* [Ru(C₅HF₆O₂)(H₂O)₄]2+ cation in aqueous media, octahedral, doublet, ligand bound by 2 carbonyl O; ligand, in any protonation state: hexafluoroacetylacetonate: B3LYP-D4/C-PCM with no outer waters bond length from Ru to the ligand's carbonyl O 1.986 Å, shortest Ru–O(aqua) bond length 2.030 Å, longest Ru–water bond distance 2.080 Å